Calculated properties

TiN(111), with a full layer of NH in the places of the next N, Ti atom (in C7H13N2Ti; bonded to 2 N and 5 C, and to N of the surface) of the adsorbed product of the step N-Ti(C5H5)(NMe2)2* + NH3 → N-Ti(C5H5)(NH2)(NMe2)* + HNMe2 (earlier: TiCp(NMe2)3 binds at N-H and loses NMe2 as HNMe2), coverage 1.08 per nm² by r2SCAN ΔSCF on r2SCAN+rVV10 geometries (remark: not checked against measurements; an idealized termination; the product may have lower forms; less sure for a transition metal in a compound) → core-level Ti 2p3/2 binding-energy shift (relative to Ti bonded to 3 N and 5 C in gaseous TiCp(NMe2)3, after adding the adsorbate-free surface's work function) -2.50 eV, initial-state part of the Ti 2p3/2 shift (relative to Ti bonded to 3 N and 5 C in gaseous TiCp(NMe2)3, after adding the adsorbate-free surface's work function) 0.09 eV, final-state (screening) part of the Ti 2p3/2 shift (relative to Ti bonded to 3 N and 5 C in gaseous TiCp(NMe2)3, after adding the adsorbate-free surface's work function) -2.59 eV
TiO₂(001) (anatase, hydroxylated, terminal OH at 4.7 nm⁻²), surface Ti atom (bonded to 4 O, and to O of the adsorbate; 1.6 Å below the adsorbate-free surface's top heavy atom) beside intact adsorbed butanal, at a coverage of 0.78/nm² by PBEsol ΔSCF on r2SCAN+rVV10 geometries (remark: the real surface's full reconstruction is left out; at best metastable, as a reacted form is lower; a bond of the surface opens; less sure for a transition metal in a compound) → core-level Ti 2p3/2 binding-energy shift (relative to the substrate's own line) -0.31 eV